Benchmark for Cu3Ge (P63/mmc)

Lattice constant a: calculated: r2SCAN 5.237 Å | measured: 4.169 Å (D0_18, phase stable above 636 C)
Lattice constant c: calculated: r2SCAN 4.168 Å | measured: 7.499 Å (D0_18, phase stable above 636 C)